When SrCaO2 (P4/mmm, tetragonal) (under an applied pressure of 4 GPa) is calculated with rigid-ion Morse (force field) (remark: without LO-TO splitting), the highest zone-center phonon is 523 cm⁻¹. We ran rVV10 on L12 CrNi3 (remark: without LO-TO splitting) and found that its highest zone-center phonon is 276 cm⁻¹. When Co2RhNi3Mg6 (Immm, orthorhombic) (+2% (001) biaxial strain, out-of-plane dimension fixed) is calculated with r2SCAN (remark: without LO-TO splitting), the highest zone-center phonon is 326 cm⁻¹. When FeAuF6 (R-3, rhombohedral) (+1.6% isotropic strain within the (10-10) plane) is calculated with PBEsol (remark: without LO-TO splitting), the highest zone-center phonon is 504 cm⁻¹.